Within PBEsol ΔSCF on r²SCAN+rVV10 geometries, a C atom (in C2H4O2; bonded to 3 H and C) of reacted acetic acid (turned into C3H7O2 (with CH3 from the slab, on Si)) on amorphous SiO2 with 2.1 OSiMe3 and 2.1 OH per nm² (adsorbate coverage of 0.69 per nm²) (remark: its lab check passed, but had no case like this; one small patch, and a learned potential made the glass; the surface is metastable, as it has a lower form; other products may be lower) is found to have a core-level C 1s binding energy (from the vacuum level of the adsorbate-free surface, calibrated to one measured line) of 289.66 eV.
Within r²SCAN+rVV10//rev-vdW-DF2, the reaction Mo(PF3)6(g) + 6 H2(g) → Mo(s) + 4 PF3(g) + 2 PH3(g) + 6 HF(g) (remark: this method missed its lab check, putting depositions too far uphill) is found to have an electronic reaction energy of 7.16 eV, a reaction free energy with each gas at 1 bar (200 °C) of 2.77 eV, a reaction free energy with each gas at 1 bar (300 °C) of 1.84 eV and a reaction free energy with each gas at 1 bar (400 °C) of 0.93 eV.
Within ωB97M-V//ωB97X-D3(BJ), the gas-phase electron-impact dissociative ionization e + SbHF₂ → SbHF⁺ + F + 2e (remark: not checked against measurements) is found to have a thermochemical threshold energy at 0 K of 13.27 eV.
Within rev-vdW-DF2, AlH(CH₃)_ad → Al(CH₃)_ad + H_ad on Al-terminated γ-TiAl (110) (remark: this method puts whole depositions too far uphill) is found to have a reaction energy (each species adsorbed separately) of -0.55 eV.
Within detailed balance with unit sticking on RPBE//rev-vdW-DF2, SiHF₃ on the Si/Ti-terminated C54 TiSi₂(131) surface (a < b < c setting) (remark: the same calculation in rev-vdW-DF2 missed its lab check on binding energies; some starts fell apart, so it may be short-lived) is found to have a log10 of the desorption rate constant in s⁻¹ (200 °C) of 12.0, a log10 of the desorption rate constant in s⁻¹ (300 °C) of 12.7 and a log10 of the desorption rate constant in s⁻¹ (400 °C) of 13.2.
The reaction [C5H7O2]* + Mo(MeCp)(CO)2(NO) → [C5H7O2]Mo(MeCp)(CO)(NO)* + CO (Mo(MeCp)(CO)2(NO) = dicarbonyl(methylcyclopentadienyl)(nitrosyl)molybdenum) at a full inhibitor layer of acetylacetone (enol) (bound by Hacac + OH* → C5H7O2* + H2O; 3.6 per nm²), less one molecule per cell, on a-Al₂O₃ with a surface OH coverage of 7.2 per nm² (1.11 nm² supercell) was studied in r²SCAN+rVV10 (remark: an unconfirmed saddle; one patch of a glass that a learned potential made; the slab has a lower form), where its reacting Mo-O distance at the transition state equals 2.51 Å and its reacting Mo-C distance at the transition state equals 2.66 Å.
Within ωB97M-V without VV10//ωB97X-D3(BJ), gaseous SiHI2 (name: diiodosilyl radical) is found to have a dipole moment of 0.66 D.
Within DFT-r2SCAN, the fcc Cu(111) / 6.8 Cl atoms per nm² / hcp Ru(0001) junction (listed from the bottom up, matched at 13:12 surface cells, strained by up to 1.4%, each crystal's close-packed rows turned from the last one's by 16°) (remark: an idealized interface) is found to have a net Bader charge per area of the Cl of -4.0 e/nm².
the gas-phase dissociative electron attachment e⁻ + SnMe3(NHMe) → SnMe3 + NHMe⁻ was studied in PBE0-D3(BJ)//ωB97X-D3(BJ) (remark: not checked against measurements), where its thermochemical threshold energy at 0 K equals 2.55 eV.
Within B3LYP-D4/C-PCM with no outer waters, aqueous [Hf(CH4N2O)(OH)4(H2O)] (octahedral, singlet, ligand bound by 1 carbonyl O; ligand, in any protonation state: urea) is found to have a O-H bond length of the most positive H of 0.971 Å, a zero-point energy of 355.6 kJ/mol and a coordination number of Hf of 6.
The reaction O-H* + HfCp(OMe)3 → O-Hf(C5H5)(OMe)2* + MeOH (HfCp(OMe)3 = (cyclopentadienyl)trimethoxohafnium) on amorphous MoO₃ surface bearing 4.1 OH groups per square nanometer, a model of the native oxide on Mo metal (A = 1.46 nm², P = 10 Pa) was studied in transition-state theory on r²SCAN+rVV10 (remark: this method missed its lab check on sticking probabilities; an upper limit; from a constrained structure, not a true saddle; one patch of a glass that a learned potential made; with estimated vibrations), where its log10 of the reaction probability per collision (250 °C) equals 0.0.
The initial uptake of HfCl4 after the inhibitor 2,2,6,6-tetramethyl-3,5-heptanedione (enol) (100 Pa; a full layer wherever it stays) on clean Cu(111) vs. amorphous SiO₂ with 4.1 OH/nm² (precursor pressure of 10 Pa) was studied in transition-state theory on r²SCAN+rVV10 (no better than guessing on published processes) (remark: this method missed its lab check on sticking probabilities; first steps on ideal surfaces, not a film's selectivity; one patch of a glass that a learned potential made; the slab has a lower form; this approach missed its lab check on selectivity; uptake on Cu(111) may be too high; uptake on SiO2 is rough), where its log10 of the uptake rate on Cu(111) over that on SiO2 (150 °C) equals 0.0, its log10 of the uptake rate on Cu(111) over that on SiO2 (250 °C) equals 1.7 and its log10 of the uptake rate on Cu(111) over that on SiO2 (350 °C) equals 2.2.
the reaction Ni(dmap)* + H* → Ni* + Hdmap* on Si-terminated NiSi2(111) (Hdmap: 1-dimethylamino-2-propanol, dmap: 1-dimethylamino-2-propoxide) was studied in rev-vdW-DF2 (remark: this method puts whole depositions too far uphill), where its reaction energy (each species adsorbed separately) equals 1.25 eV.
Within PBEsol on HSE06 geometries, the silicon–germanium complex (Siᵢ–Ge_Si) in silicon (charge +1, spin 1/2, about Cs symmetry, nucleus: Ge with 4 Si at 2.39 to 2.43 Å, part of the defect, 3.09 Å from the atom with the most spin) (remark: this charge is never the stable one) is found to have a net spin on the atom (in its Voronoi cell) of 0.017 electrons.
Within PBE0-D3(BJ) on r²SCAN+rVV10 geometries, one triplet O2 molecule in hydrogenated amorphous silicon, with 10% H (modelled as H12Si108) (at one cell's bottleneck, centred 1.32 Å from the nearest atom of the undisturbed glass, closest contact O to H 2.11 Å) (remark: not checked against measurements; a learned potential made the glass; the search can miss sites where the gas takes an electron or reacts; for the intact gas, which may also react with the glass; the gas reacts beyond the saddle; another electronic state may be lower) is found to have a barrier to permeation (highest point of the easiest path through the glass, relative to the free gas) of 1.39 eV and a barrier to diffusion (highest point of the easiest path through the glass, relative to the lowest site) of 1.29 eV.
gaseous InH2F (name: fluorodihydridoindium) was studied in ωB97M-V//ωB97X-D3(BJ) (remark: not checked against measurements), where its vertical ionization energy equals 11.43 eV, its adiabatic ionization energy (the cation is rearranged) equals 8.24 eV, its vertical electron affinity equals 0.23 eV, its adiabatic electron affinity equals 0.85 eV and its anion vertical detachment energy equals 1.73 eV.
Within PBEsol ΔSCF on r²SCAN+rVV10 geometries, a surface Ni atom (bonded to 4 Si, and to S of the adsorbate; 0.1 Å above the adsorbate-free surface's top heavy atom) beside intact adsorbed COS on bare NiSi(010), in the setting Pnma, whose b is the shortest axis (coverage 0.89 per nm²) (remark: its lab check passed, but had no case like this; the thin slab distorts; the surface is metastable, as it has a lower form; its calibration, in a metal, may not carry over) is found to have a core-level Ni 2p3/2 binding energy (from the Fermi level, calibrated to one measured line) of 852.91 eV.
An O atom (bonded to 2 In and 1 Ga; 3.79 Å from the defect) at interstitial H (charge +1; as a hydroxyl; nearest metals Zn at 2.4 Å, In at 2.7 Å, In at 2.9 Å, In at 2.9 Å and In at 2.9 Å) in amorphous In-Ga-Zn oxide (In:Ga:Zn = 5:1:3) was studied in DFT-r2SCAN (remark: not checked against measurements; a learned potential made the glass; includes a lasting rearrangement of the glass; without the cell's charged background, about 0.2 eV higher per unit of positive charge; with the core hole its sign may differ), where its initial-state O 1s binding-energy shift (relative to its element's mean in the defect-free film) equals -0.55 eV and its initial-state O 1s binding-energy shift (relative to the same atom without the defect) equals -0.22 eV.
Within PBE0-D3(BJ), the gas-phase reaction WCl5(OH) → WCl5 + OH is found to have a W-O distance to the leaving ligand in the reactant of 1.848 Å, a total Wiberg-Mayer bond order to the leaving ligand of 1.06, a relaxed force constant of the bond that breaks of 384 N/m, a Bader charge on the leaving ligand in the reactant of -0.43 e and an electronic dissociation energy to unrelaxed fragments of 394 kJ/mol.
the aqueous one-electron redox couple [VOF₂(HF)(H₂O)₂]⁺, H⁺/[VF₃(H₂O)₃]⁺ was studied in PBE0-D3(BJ)/SMD//B3LYP-D4 with no outer waters (remark: the same calculation in ωB97M-V/SMD missed its lab check; the method's mean absolute error on like measurements is 0.38 V), where its standard reduction potential vs SHE equals 1.53 V.
gaseous IrCl(PF3)2⁻ (doublet, anion of: chlorobis(trifluorophosphine)iridium) was studied in ωB97X-D3(BJ), where its Ir-Cl distance equals 2.334 Å, its Ir-P distance (center to ligand) equals 2.103 Å, its smallest Cl-Ir-P angle equals 132 degrees, its largest Cl-Ir-P angle equals 135 degrees and its P-Ir-P angle equals 93 degrees.
F on O's site in amorphous InGaZnO4 of low density (4.75 g/cm³) (at an O site originally bonded to Ga at 1.82 Å, In at 2.07 Å, In at 2.17 Å) was studied in HSE06 (relaxed in HSE06) (remark: a learned potential made the glass; not checked against measurements; one site in one model), where its reaction energy of filling the O vacancy (negative if favourable) (from ½F2, charge 0 when empty and +1 when filled, Fermi level at the conduction band minimum) equals -3.77 eV and its reaction energy of filling the O vacancy (negative if favourable) (from ½F2, charge +2 when empty and +1 when filled, Fermi level at the conduction band minimum) equals -5.80 eV.
Within ωB97M-V//r²SCAN+rVV10, the reaction SiH2CH3* → SiH* + CH4(g) (elimination from an adsorbed fragment; the group's CH3 leaves with one of its own H atoms) at the two atoms of one dimer (Ge-SiH2CH3 and Ge-H) on otherwise H-covered Si(001)-2×1 (2.36 nm² cell) (remark: not checked against measurements) is found to have a reaction energy (to the separated products) of 1.84 eV, a reaction energy (to the adsorbed products, before desorption) of 1.70 eV and a desorption energy of the gaseous product of 0.14 eV.
the dissociation of adsorbed SiCl₂ into adsorbed SiCl and Cl on Ir(111) was studied in harmonic transition-state theory on optB88-vdW//rev-vdW-DF2 (remark: the same calculation in rev-vdW-DF2 missed its lab check on barriers), where its log10 of the forward rate constant in s⁻¹ (200 °C) equals 10.8, its log10 of the forward rate constant in s⁻¹ (300 °C) equals 11.1, its log10 of the forward rate constant in s⁻¹ (400 °C) equals 11.4, its log10 of the backward rate constant in s⁻¹ (300 °C, per site at unit coverages) equals 9.5 and its log10 of the reaction probability per collision from the gas (300 °C) equals 0.0.